Computed values

Q: What does r2SCAN give for Nb2AlC MAX phase?
A: The r2SCAN logarithmically averaged phonon energy ħω_log is 26.8 meV, the λ_L (clean limit, r2SCAN) is 48 nm, the r2SCAN superconducting coherence length in the clean limit is 4264 nm and the λ_ep⟨(ħω)²⟩ with the r²SCAN functional is 500 meV².